Computed values

Calculations on orthorhombic N₂OTi₂ (space group Cmc2₁) ((100)-plane biaxial strain: -3%, cell clamped out of plane) with rSCAN yield a calculated VBM–CBM gap of 2.50 eV.
With DFT-PBEsol, we obtain for Ga2AlBN4 (space group P3m1) a calculated VBM–CBM gap of 2.88 eV.
With DFT-PBEsol, we obtain for tetragonal RuFe₂Pd intermetallic (space group P4/mmm) (under 6 GPa) (remark: doubtful) a calculated VBM–CBM gap of 0.00 eV.
Calculations on monoclinic Bi₇As₃ (bismuth arsenide) (space group Cm) (-3% (010) biaxial strain) with DFT-PBE yield a calculated VBM–CBM gap of 0.00 eV.
With HSE06+D4, we obtain for Cu2S (space group Pn-3m) a calculated VBM–CBM gap of 2.57 eV. As measured, Cu2S (chalcocite, P21/c) has a band gap of 1.2 eV (direct).
Calculations on trigonal C₂N₂TiW₃ (space group P3m1) (uniaxially strained by +1.6% along [11̄00]) with DFT-PBE yield a calculated VBM–CBM gap of 0.00 eV.
With DFT-PBE, we obtain for monoclinic Ru₂Co₄NiPt intermetallic (space group P2/m) (+3% (010) biaxial strain) a calculated VBM–CBM gap of 0.00 eV.
Calculations on orthorhombic Co₃Ni₃Cd₂N₂ (cobalt nickel cadmium nitride) (space group Pmmm) with DFT-HSE06 yield a calculated VBM–CBM gap of 0.00 eV.
With DFT-HSE06, we obtain for trigonal Ge₂SiSn (space group P3m1) (+1.5% (0001) biaxial strain) (remark: doubtful: the step to a band edge, which was taken from another method's bands, may not hold here) a calculated VBM–CBM gap of 0.00 eV.
With HSE06@PBE, we obtain for a 2D slab of SnPtS₄ (tin platinum sulfide) a calculated VBM–CBM gap of 2.11 eV.
With DFT-PBE, we obtain for scheelite-type KO₄Tc (under 9 GPa) a calculated VBM–CBM gap of 3.17 eV.
Calculations on ilmenite-type LiNbO3 (space group R-3) with AM05 yield a calculated VBM–CBM gap of 3.78 eV. When LiNbO3 (ferroelectric, R3c) is measured, the optical gap is 3.78 eV (direct, optical absorption).
Calculations on cubic Ni₂O₄Si (space group Fd3̄m) (collinear AFM, moments changing sign from one (001) plane to the next) with DFT-PBE yield a calculated VBM–CBM gap of 1.00 eV.
Calculations on orthorhombic RbAuO₂ (rubidium gold oxide) (space group Cmcm) (keeping the CsAuO₂ lattice) with HSE06@PBE yield a calculated VBM–CBM gap of 3.34 eV.
Calculations on tetragonal Sc₃AlN₄ (scandium aluminum nitride) (space group P4/mmm) with WC (remark: doubtful: the gap is so narrow that the bands may be crossed or inverted) yield a calculated VBM–CBM gap of 0.09 eV.
With HSE06@PBE, we obtain for KLiO8I2 (space group R-3m) (at 5 GPa) a calculated VBM–CBM gap of 3.91 eV.